First-principles data

Compound & Symmetry & Case & Method & Remark & Result \\
\hline
β-silicon nitride & P6_3/m, hexagonal & Ge_Si–P_Si pair, charge -1 & r²SCAN & - & Bader charge of N (mean over 2 atoms 5.0 Å from the defect's centre) -2.34 e \\
gas-phase reaction Nb(NtBu)(NEt2)3 + H2 → Nb(NtBu)H(NEt2)2 + HNEt2 & - & - & ωB97M(2)//PBE0-D3(BJ) & not checked against measurements & reaction enthalpy at 298 K 76.1 kJ/mol \\
gas-phase reaction AlH(CH3)F → AlF + CH4 & - & - & CCSD(T)//PBE0-D3(BJ) & not checked against measurements & reaction enthalpy at 298 K 49.4 kJ/mol \\
A-type lanthanum oxide & - & point defect Zn_La, net spin 1 μB at charge 0 and 0 μB at charge -1 & HISS & the same atoms are lower as another defect; such values missed their lab check & emission width at 0 K (electron capture at charge 0) 0.48 eV \\
Ru diffusing along the (10-11) grain boundary with symmetric tilt about [1-210] in hexagonal close-packed Ru & - & - & r²SCAN & this method missed its lab check & migration barrier of the Ru vacancy (along [1-210]) 1.50 eV; migration barrier of the Ru vacancy (along [10-1-2]) 2.41 eV; migration barrier of the Ru self-interstitial (along [1-210]) 0.89 eV \\
decomposition of chemisorbed or physisorbed CH3CCHCCH3 to surface-bound CH3CCHCCH2 and H on Al/Ni-terminated NiAl(110) & - & - & RPBE//rev-vdW-DF2 & - & activation barrier from the adsorbed reactant 0.58 eV \\
a-Al2O3 with a surface OH coverage of 7.2 per nm² & - & (cyclopentadienyl)indium adsorbed, 1.11 nm² cell & transition-state theory on HSE06-D3(BJ)//r²SCAN+rVV10 & not checked against measurements; one patch of a glass that a learned potential made; the adsorbed molecule has a nearly broken bond; the slab has a lower form & Arrhenius activation energy of molecular desorption (250 °C) 0.88 eV; log10 of the rate constant of molecular desorption in s⁻¹ (150 °C) 6.2; log10 of the rate constant of molecular desorption in s⁻¹ (250 °C) 8.2; log10 of the rate constant of molecular desorption in s⁻¹ (350 °C) 9.6; log10 of the rate constant of molecular desorption in s⁻¹ (450 °C) 10.5 \\
gas-phase reaction CoCp(vtms)(CO) → CoCp(vtms) + CO & - & vtms: vinyltrimethylsilane & PBE0-D3(BJ) & - & Co-C distance to the leaving ligand in the reactant 1.719 Å; total Wiberg-Mayer bond order to the leaving ligand 0.97; relaxed force constant of the bond that breaks 334 N/m; Bader charge on the leaving ligand in the reactant -0.20 e; electronic dissociation energy to unrelaxed fragments 151 kJ/mol \\